First-principles data

Task: estimate the GAM result for Si_Bi in FeBi2O6 (P4_2/mnm, No. 136) (1 in 8).
Answer: average DOS within approximately ±0.4 eV of the Fermi level 0.176 states/eV per atom, DOS spin polarization near EF -17.99 %, net magnetic moment of the simulation cell (spin only) 16.27 μB and largest on-site spin moment 3.924 μB

Q: What does r²SCAN+rVV10 give for Mo2O2I7Cl (P1)?
A: The average DOS within approximately ±0.4 eV of the Fermi level is 0.457 states/eV per atom.

Task: estimate the GGA-PBEsol result for Ge_Fe in L12-ordered Fe3Pt (1 in 24).
Answer: average DOS within approximately ±0.4 eV of the Fermi level 1.174 states/eV per atom, DOS spin polarization near EF -25.18 %, net magnetic moment of the simulation cell (spin only) 60.41 μB and largest on-site spin moment 2.579 μB

Q: What does GGA-PBEsol give for Co_i^{0} in CoAl2 (P4/mmm, No. 123) (24-atom cell)?
A: The average DOS within approximately ±0.4 eV of the Fermi level is 0.452 states/eV per atom.